First-principles data

| Compound | Symmetry | Case | Method | Remark | Result |
|---|---|---|---|---|---|
| substitutional Zn at the Al site 4.3 Å below the Al/Rh-terminated RhAl(110) surface | - | - | rev-vdW-DF2 | this method missed its lab check on pure metals | substitution energy of Zn for Al relative to bulk Zn and bulk Al 1.11 eV |
| ZnO | - | Au replacing Zn (Au_Zn), charge +2, spin 1/2, about Cs symmetry, nucleus: Zn with 4 O at 1.94 to 2.01 Å, 2.01 Å from the atom with the most spin, mean of 2 alike | HSE06 | the isotropic part lacks core polarization | zinc-67 hyperfine interaction along the principal axis of weakest coupling -13.2 MHz; middle ⁶⁷Zn A-tensor principal value (ordered by magnitude) -15.5 MHz; ⁶⁷Zn principal hyperfine coupling constant (largest in magnitude) -19.8 MHz |
| amorphous InGaZnO4 of low density (5.24 g/cm³) | - | In atom (neighbours O at 2.12, 2.13, 2.14, 2.17 and 2.20 Å; nearest metal Zn at 3.12 Å; 5.33 Å from the defect) at an O vacancy (charge +1; the missing O was bonded to 1 Ga and 2 Zn; nearest metals Ga at 1.9 Å, Zn at 2.3 Å, Zn at 2.3 Å, Zn at 3.1 Å and In at 3.7 Å) | r²SCAN | a learned potential made the glass; this form is never the stable one in HSE06 | local s spin magnetization inside the PAW sphere 0.005 electrons; p component of the local spin magnetization in the PAW sphere 0.001 electrons; spin-up minus spin-down d occupation in the atom's PAW sphere 0.001 electrons |
| a-SiO2 (4.1 OH/nm²) | - | reaction O-H* + Ru(chd)(CO)3 → O-Ru(CO)3(chd·H)* (Ru(chd)(CO)3 = tricarbonyl(1,3-cyclohexadiene)ruthenium) at a full inhibitor layer of (dimethylamino)trimethylsilane (bound by SiMe3(NMe2) + H* → SiC3H9* + C2H7N; 2.8 per nm²), in-plane cell area 1.45 nm² | ωB97M-V//r²SCAN+rVV10 | not checked against measurements; from a constrained structure, not a true saddle; one patch of a glass that a learned potential made; the slab has a lower form | ETS relative to the separated reactants 4.14 eV; activation barrier relative to the adsorbed state 4.77 eV; transition-state destabilization by the inhibitor (positive if raised), inhibited minus uninhibited surface at their respective best sites 4.24 eV |
| gaseous Ta(NtBu)(NEtMe)3 | - | name: (tert-butylimido)tris(ethylmethylamido)tantalum (TBTEMT) | B2GP-PLYP-D3(BJ)//ωB97X-D3(BJ) | not checked against measurements; the ion is at best metastable | adiabatic electron affinity (AEA) -0.56 eV; vertical detachment energy (VDE) of the anion 0.34 eV |
| 1st TS for Si-N cleavage with HF2⁻(aq) as the etching species and the Si(OH)3-N(CH3)2 cluster standing in for SiCN | - | 3 further explicit waters, etchant at 1 mol/L, associative path; at this point: Si-F forms | B3LYP-D4/C-PCM | - | internuclear distance of the scissile Si–N bond to the leaving group 1.890 Å; magnitude of the imaginary vibrational frequency 159 1/cm; bond-forming Si–F distance 2.409 Å; ∠(incoming group···central atom–leaving group) 170 deg |
| reaction Rh(MeCp)* + O* → Rh* + cyclo[C(CH3)(O)CHCHCHCH]* on Rh(211) | - | - | harmonic transition-state theory on rev-vdW-DF2 | this method missed its lab check on barriers; the saddle is only one stage's, and another may be higher; a much lower path may exist; DFT didn't follow the whole path | log10 of the forward rate constant in s⁻¹ at 200 °C, per site at unit coverages -9.9; log10 of the forward rate constant in s⁻¹ at 300 °C, per site at unit coverages -5.9; log10 of the forward rate constant in s⁻¹ at 400 °C, per site at unit coverages -3.1; log10(k_rev/s⁻¹) at 300 °C, per site at unit coverages 4.2 |
| bare (0001) face of beta-Si3N4 | - | N atom (bonded to H and 2 C, and to Si of the surface; donating an H bond to N) of intact adsorbed HNMe2, surface coverage 0.67 nm⁻² | HSE06 ΔSCF on r²SCAN+rVV10 geometries | not checked against measurements; the surface is metastable, as it has a lower form | core-level N 1s binding-energy shift (relative to N bonded to H and 2 C in gaseous HNMe2) 1.44 eV |
| amorphous InGaZnO_x (In/Ga/Zn molar ratio 2/1/2) | - | In atom (bonded to 6 O; 2.74 Å from the defect) at interstitial H (charge -1; as a hydroxyl; nearest metals In at 2.6 Å, Zn at 2.7 Å, In at 2.7 Å, In at 2.7 Å and In at 2.8 Å) | r²SCAN | such values missed their lab check, which had only other elements; a learned potential made the glass; it may ionize in a larger cell; metals trap two of the electrons, and in HSE06 such forms are almost never as stable as charge +1; includes a lasting rearrangement of the glass | ¹¹⁵In C_Q -191 MHz; asymmetry parameter η of the electric field gradient tensor 0.35 |
| bare W(110) surface | - | reaction SiMe3(NHSiMe3) → C6H18NSi2* + H* (by C-H scission; SiMe3(NHSiMe3) = hexamethyldisilazane), in-plane cell area 1.13 nm² | rev-vdW-DF2//r²SCAN+rVV10 | not checked against measurements | ΔEr for forming the adsorbed products from the non-interacting reactants -2.07 eV |
| H-terminated Si(001)-(2×1) with nonrebonded SB steps | - | reaction SiHCl3(g) + H* → SiHCl2* + HCl(g) (exchange with a surface group; the two bonds swap partners) at a surface Si atom at a step's edge, in-plane supercell area 4.73 nm² | rev-vdW-DF2//r²SCAN+rVV10 | not checked against measurements | reactant adsorption energy (negative if bound) -0.31 eV; reaction energy from separated reactants to separated products 0.78 eV; reaction energy to the adsorbed product state, referenced to the separated reactants, before desorption 0.58 eV; desorption energy E_des (gaseous product) 0.20 eV |
| amorphous In2O3 | - | H atom (neighbours In at 1.82 Å (which has 4 O), In at 2.03 Å (5 O); nearest O at 2.37 and 2.47 Å) at interstitial H (charge -1; as H on metal; nearest metals In at 1.8 Å, In at 2.0 Å, In at 2.5 Å, In at 3.3 Å and In at 3.7 Å) | HSE06 on r²SCAN geometries | such values missed their lab check, which had only other elements; a learned potential made the glass; usually not the lowest form at this charge | C_Q(²H) 0.050 MHz; asymmetry parameter η of the electric field gradient tensor 0.48 |
| transition state of the gas-phase protolysis Pt(acac)2 + HCl → Pt(acac)Cl + Hacac | - | singlet path; Hacac: acetylacetone (enol), acac: acetylacetonate | ωB97X-D3(BJ) | - | magnitude of the imaginary vibrational frequency 322 1/cm; Hirshfeld charge of the first reactant fragment 0.27 e |
| BaPtP | P213 | r2SCAN structure | HSE06 + Boltzmann transport with a constant mean free path | the same calculation in r2SCAN missed its lab check; the mean Hall coefficient's sign depends on the scattering that is assumed | ordinary RH (295 K, B → 0) 28.7 ×10⁻¹⁰ m³/C |
| gas-phase reaction AlH(CH3)I → AlHI + CH3 | - | - | ωB97M(2)//PBE0-D3(BJ) | not checked against measurements | reaction enthalpy at 298 K 345.7 kJ/mol |
| gaseous GeF2I2 | - | name: difluorodiiodogermane | B2GP-PLYP-D3(BJ)//ωB97X-D3(BJ) | - | vertical ionization potential 10.11 eV |
| CH3Cl adsorbed on Si-terminated C54-TiSi2(111) | - | - | rev-vdW-DF2 | this method missed its lab check on binding energies | ΔG_ads (harmonic approximation, 200 °C, 10 Pa) 0.78 eV; ΔG_ads (harmonic approximation, 300 °C, 10 Pa) 0.99 eV; ΔG_ads (harmonic approximation, 400 °C, 10 Pa) 1.20 eV |
| amorphous In-Ga-O with In:Ga = 2:1 | - | In atom (bonded to 5 O; 2.80 Å from the defect) at interstitial H (charge -1; as a hydroxyl; nearest metals Ga at 2.4 Å, In at 2.7 Å, In at 2.8 Å, In at 2.8 Å and In at 3.2 Å) | LAK on r²SCAN geometries | such values missed their lab check, which had only other elements; a learned potential made the glass; it may ionize in a larger cell; metals trap two of the electrons, and in HSE06 such forms are almost never as stable as charge +1 | ¹¹⁵In C_Q -125 MHz |
| atomic Br adlayer on Mo(111) | - | slab cell with a surface area of 1.2 nm² | rev-vdW-DF2 | the surface itself rearranges; at best metastable in rev-vdW-DF2 | work function at a coverage of 11.6 per nm² 5.75 eV; mean net charge per adsorbate from Bader analysis, coverage 11.6 per nm² -0.41 e |
| amorphous In-Ga-Zn oxide (In:Ga:Zn = 5:1:6) | - | O atom (bonded to 1 Ga and 3 Zn; to 3 Zn without the defect; 2.78 Å from the defect) at interstitial H (charge -1; as H on metal; nearest metals Zn at 1.7 Å, In at 2.0 Å, In at 2.6 Å, Zn at 3.0 Å and Ga at 3.1 Å) | r²SCAN | such values missed their lab check; a learned potential made the glass; usually not the lowest form at this charge | nuclear quadrupole coupling constant C_Q of ¹⁷O 1.63 MHz; asymmetry parameter η of the electric field gradient tensor 0.77 |
| the aqueous cleavage of the Si-Si bond of SiH-Si across the dimer of a nine-atom cage cut from Si(100) and capped with H (a cluster model of silicon) by F⁻ | - | 3 further explicit waters, etchant at 1 mol/L, associative path | LC-ωPBE-D3(BJ)/SMD//B3LYP-D4 | this method missed its lab check | ΔG‡ at 25 °C (maximum rise in G from the reactants or any prior minimum) 102.4 kJ/mol; common logarithm of the transition-state theory (TST) rate per bond per second in 1 molar etchant at 25 °C -5.1 |
| LuSi | Cmcm | 0.2 at.% Lu-rich | r²SCAN + transition-state theory with r²SCAN vibrations | this method missed its lab check on diffusion in compounds; a lower path may exist | activation energy for net-transport (non-tracer) diffusion of whole formula units along the b axis at 300 °C 4.70 eV; log10 Db of whole formula units (Db in cm²/s, net transport along b, not tracer) at 100 °C -64.1; log10 Db of whole formula units (Db in cm²/s, net transport along b, not tracer) at 300 °C -41.9; log10 Db of whole formula units (Db in cm²/s, net transport along b, not tracer) at 400 °C -35.7; b-axis D0 of the net-transport diffusivity of complete formula units, not tracer 0.3 cm²/s; diffusional activation volume, net transport of stoichiometric formula units rather than tracer, b direction 1.45 atomic volumes |
| amorphous InGaZnO_x (In/Ga/Zn molar ratio 1/4/1) | - | O atom (neighbours Ga at 1.82 Å (which has 4 O), Ga at 1.89 Å (4 O), Zn at 2.01 Å (5 O); 3.13 Å from the defect) at an O vacancy holding one H (charge +1; as H on metal; the missing O was bonded to 3 Ga; nearest metals Ga at 1.8 Å, Ga at 2.3 Å, Ga at 2.8 Å, Ga at 3.0 Å and Ga at 3.1 Å) | r²SCAN ΔSCF | not checked against measurements; a learned potential made the glass; without the cell's charged background, about 0.2 eV higher per unit of positive charge | oxygen 1s core-level binding energy minus its mean value in the film without defects -0.26 eV |
| F_O defect in a-Ga-Zn-O (Ga/Zn = 2/1) | - | O position with first-shell Ga at 1.85, 1.92 Å and Zn at 2.20, 2.24 Å in the undefected host, EF at the CB minimum, (1/2)F2 and (1/2)O2 as energy references | DD-PBE0 | a learned potential made the glass; not checked against measurements; one site in one model; may include the glass's own relaxation; includes a lasting rearrangement of the glass | E_f (q = -1) 0.80 eV |